Calculated properties

crystal & space group & system & theory & result \\
\hline
W3SnS6Se2 & Pm & +2% biaxial strain in the (001) plane & GFN1-xTB (tight binding) & theoretical band gap 0.00 eV \\
KSb2 & Fd-3m & - & r²SCAN & volume 32.3 Å³ per atom \\